DFT results

| compound | space group | case | functional | remark | result |
|---|---|---|---|---|---|
| tetragonal Ga4Zn2ZrHf | I4/mmm, tetragonal | - | r2SCAN-L | - | density of states N(E) averaged over approximately E_F ± 0.4 eV 0.266 states/eV per atom |
| tetragonal Bi3Mg4K2Rb2Sb | I4mm, tetragonal | - | GGA-PBEsol | - | isotropic shear modulus μ (Hill approximation) 13.09 GPa; Hill-averaged Young's modulus 32.52 GPa; ω_max(Γ) of the simulation cell 251.6 1/cm; E_mix (ref. RbKMg2Bi2 and RbKMg2Sb2, both P4mm) 1.383 meV/atom; ν (Hill average) 0.242; aggregate compressional wave velocity V_P 2.925 km s⁻¹ |
| monoclinic Ga8Te5Se3 | Pm, monoclinic | - | N12 | - | calculated energy band gap 0.5 eV |
| trigonal Zn7HgS8 | P3m1, trigonal | neutral Hg_Zn center (site 4 of 7), 48-atom supercell, elemental reference states | mBEEF | doubtful: it includes the strain energy of another functional's geometry | defect formation energy 1.7 eV |
| (100) tetragonal Hg2SeTe surface | P-4m2, tetragonal | 20.2 Å thin film | HISS+SOC | - | calculated energy band gap 0.5 eV |
| Nb3Br8 | - | sheet | GGA-PBEsol | - | density of states N(E) averaged over approximately E_F ± 0.4 eV 0.258 states/eV per atom |
| orthorhombic ZnSrO2 | Pna21, orthorhombic | H_O center (site 1 of 2), 1 in every 16 substituted | r²SCAN | doubtful: the cells may differ in a second way, such as a distortion that only some of them made, so their differences needn't come from the stated change | substitution energy E_sub 4.7 eV |
| tetragonal TiSrO3 | I4/mcm, tetragonal | As_O center (6-fold site), 1 in every 24 substituted | r²SCAN | - | lattice parameter along the a axis 5.528 angstrom; unit-cell parameter c 8.172 angstrom; mean dopant–neighbour distance over the 2 closest atoms 2.351 angstrom; lattice volume change on a per-atom basis 4.789 % |